initially bare amorphous HfO2, then modified (added HCl: 5.0 per nm²), recoil ejection of HfCl3 from the surface, kick along the outward normal to the group HfCl3 as a whole with ligands that it shared with its neighbours, which has 3 Hf-O and 2 Cl-Hf bonds to the surface and whose Hf lies 2.27 Å below the highest atom, 1.19 nm² cell at 0 K, one trajectory after a recoil of 11.77 eV / r²SCAN molecular dynamics (remark: may be off, as the trajectory didn't conserve energy well; a learned potential made the glass) / net potential-energy increase ΔE$_{p}$ after 231.97 fs 7.71 eV / net potential-energy increase ΔE$_{p}$ after 280.81 fs 7.72 eV / net potential-energy increase ΔE$_{p}$ after 336.7 fs 7.23 eV
clean Si(100)-p(2×2) (buckled dimers) + 10.2 Cl/nm², one impact of a neutral 35 eV Ar atom, normal incidence, impact parameter 1.55 Å to Cl (0.7 Å below the top) and 1.81 Å to another Cl (1.9 Å below the top), slab at 0 K, depths below the host's highest atom, negative above it / r²SCAN molecular dynamics (remark: one trajectory, not a mean) / net potential-energy increase ΔE$_{p}$ after 690.3 fs 10.73 eV
α-quartz SiO$_{2}$(0001) with 9.7 geminal silanols per nm² after 9.7 OH per nm² were exchanged for F, one impact of a neutral 50 eV Ar atom, normal incidence, impact parameter 1.19 Å to F (1.3 Å above the top) and 1.39 Å to Si (at the top), slab at 0 K, depths below the host's highest atom, negative above it / r²SCAN molecular dynamics (remark: one trajectory, not a mean) / net potential-energy increase ΔE$_{p}$ after 28.3 fs 10.59 eV / net potential-energy increase ΔE$_{p}$ after 34.3 fs 21.10 eV / net potential-energy increase ΔE$_{p}$ after 39 fs 23.64 eV / net potential-energy increase ΔE$_{p}$ after 81.8 fs 29.94 eV / net potential-energy increase ΔE$_{p}$ after 204.6 fs 25.49 eV / net potential-energy increase ΔE$_{p}$ after 322.2 fs 17.62 eV